1. Tl2AgTiF6 in Fm-3m, +1% biaxial strain in the (001) plane: PBE (remark: doubtful) density of states within about 0.2 eV of the Fermi level 0.646 states/eV per atom